Computed values

cubic LaCoSi in No. 198, (100)-oriented surface, no spin
functional: DFT-r2SCAN
E_surf: 1.45 J/m²

orthorhombic CsRe2O6 in No. 65, (170)-oriented surface
functional: DFT-r2SCAN
E_surf: 0.34 J/m²

orthorhombic Cr3Au2Si6 in No. 71, (001)-oriented surface, no spin
functional: DFT-r2SCAN
E_surf: 1.05 J/m²

tetragonal VW2O6 in No. 136, (210)-oriented surface
functional: DFT-r2SCAN
E_surf: 1.43 J/m²

monoclinic Y2Ge2O7 in No. 12, (110)-oriented surface
functional: DFT-r2SCAN
E_surf: 1.01 J/m²

hexagonal LiNi5Sn3 in No. 182, (10-11)-oriented surface
functional: DFT-r2SCAN
E_surf: 1.26 J/m²

ZrTl in Cmcm, (001) surface
functional: DFT-r2SCAN
E_surf: 1.01 J/m²

tetragonal Zn4GeS6 in No. 122, (105)-oriented surface
functional: DFT-r2SCAN
remark: may be polar
E_surf: 0.62 J/m²

cubic Rb2BeSiO4 in No. 216, (111)-oriented surface
functional: DFT-r2SCAN
remark: may be polar
E_surf: 0.60 J/m²

trigonal Al2SiS2 in No. 164, (01-14)-oriented surface
functional: r2SCAN+D4
remark: perhaps lowered by a distortion
E_surf: 0.99 J/m²

LaRhO3 in Pnma, (111) surface
functional: DFT-PBEsol
remark: may be polar
E_surf: 1.57 J/m²

rhombohedral Y6Pt7Ag in No. 148, (41-50)-oriented surface
functional: DFT-r2SCAN
E_surf: 1.24 J/m²

monoclinic SrCaBe2O4 in No. 7, (100)-oriented surface
functional: r2SCAN+rVV10
E_surf: 0.94 J/m²

trigonal AlNbTe2 in No. 164, (10-10)-oriented surface
functional: DFT-PBEsol
remark: perhaps lowered by a distortion
E_surf: 0.28 J/m²

orthorhombic Gd2FeSbO7 in No. 74, (031)-oriented surface
functional: r2SCAN+U
remark: may be polar
E_surf: 1.25 J/m²

trigonal La2SnO in No. 152, (01-11)-oriented surface
functional: DFT-r2SCAN
remark: may be polar
E_surf: 0.82 J/m²